crystal & space group & system & theory & result \\
\hline
(311)-oriented AuGe$_2$ surface & Fm$\bar{3}$m & 7.5 Å slab & GGA-PBEsol & work function 4.56 eV \\
NaSbO2 & C2/c & - & r²SCAN & volume 15.3 Å³ per atom \\
B$_8$As$_3$PSb$_4$ & I$\bar{4}$m2 & - & GGA-PBEsol & formation energy 0.20 eV per atom \\
(001)-oriented YNbO$_4$ surface & P2/c & 5.3 Å slab & HSE06@PBE & ionization potential 8.46 eV \\
Bi$_2$SeTe$_2$ & R3m & two-dimensional (2D) nanosheet, thickness of 2 layers & optB88-vdW & cleavage energy 0.41 J/m² \\
ordered TiSi$_{0.5}$Ge$_{0.5}$ & C2/m & substitutional arsenic impurity at the silicon site, 14.3% As doping & DFT-LDA & density of states within about 0.4 eV of the Fermi level 0.622 states/eV per atom \\
WMoSTe$_3$ & Pmc2$_1$ & - & HSE06@PBE & theoretical band gap 1.01 eV \\
(11$\bar{2}$0)-oriented Hg$_4$CdSeTe$_4$ surface & R3m & 9.1 Å slab & PET-OMAD-S (machine-learned potential) & surface energy 0.16 J/m² \\
(100)-oriented Co$_6$Pd surface & C2/m & 7.8 Å slab & GGA-PBEsol & work function 4.50 eV \\
NaLiH4N2 & Fdd2 & - & GGA-PBEsol & mean electron effective mass 0.45 electron masses \\
tetragonal WSi2 & I4/mmm & (001) surface, 7.8 Å film & GGA-PBEsol & mean distance to the nearest neighbour 2.547 Å; distance between the film's outermost nuclei 6.355 Å; shortest distance between two atoms 2.545 Å \\
TiNb3 & Fm-3m & - & GGA-PBEsol & density of states within about 0.4 eV of the Fermi level 1.638 states/eV per atom \\